Calculated properties

* gaseous Cr(OH)⁺, quintet, cation of: hydroxochromium: ωB97X-D3(BJ) Cr partial atomic charge (Hirshfeld) 1.15 e, Hirshfeld partial charge of the OH fragment -0.15 e, integrated spin density on the Cr atom (Hirshfeld partitioning) 3.92, spin population (Hirshfeld) of the hydroxido ligand 0.08
* gaseous CrOCl, name: chlorooxochromium: ωB97X-D3(BJ) Cr partial atomic charge (Hirshfeld) 0.65 e, O partial atomic charge (Hirshfeld) -0.37 e, Cl partial atomic charge (Hirshfeld) -0.28 e, integrated spin density on the Cr atom (Hirshfeld partitioning) 3.17, integrated spin density on the O atom (Hirshfeld partitioning) -0.20, integrated spin density on the Cl atom (Hirshfeld partitioning) 0.03
* gaseous CrO2H2⁺, doublet, rearranged, cation of: dihydridodioxochromium: ωB97X-D3(BJ) Cr partial atomic charge (Hirshfeld) 1.07 e, lowest Hirshfeld (stockholder) charge at any one oxygen centre -0.24 e, Hirshfeld charge of the most positive oxygen atom -0.12 e, lowest Hirshfeld (stockholder) charge at any one hydrogen centre 0.02 e, Hirshfeld charge of the most positive hydrogen atom 0.27 e, integrated spin density on the Cr atom (Hirshfeld partitioning) 1.13